compound, theory, bulk modulus [GPa]
antiperovskite AlY₃C, r2SCAN, 84